Calculated properties

Formula  Space group  System  Method  Result
Ni6YKO8  R-3  -  DFT (r2SCAN)  net magnetization 0.00 μB/atom
La4O3  I4/mmm  -  MN15-L  N(E) within ~0.2 eV of EF 0.624 states/eV per atom
CuAu3  I4/mmm  -  DFT (r2SCAN)  crystal density 16.82 g/cm3; mean distance to the closest neighbouring atom 2.828 Å; unit-cell parameter a 3.999 Å; c-axis length 8.081 Å; minimum distance from Au to any other atom 2.828 Å
double perovskite TaLa2NaO6  -  -  PET-OMat-S (machine-learned potential)  volume 14.3 Å3/atom
Sn3Ag2Ni2  Amm2  -  vdW-DF2  volume 22.5 Å3/atom
C2Cl4N3P  Cmcm  (001) biaxial strain, ε = +1%  HSE06+D3  volume 20.9 Å3/atom
PdCo4  I4/mmm  (100) biaxial strain, ε = -0.75%  MEAM (force field)  volume 11.7 Å3/atom
C8H4N2S2  P2_1/c  -  evGW0@PBEsol  calculated direct band gap 5.191 eV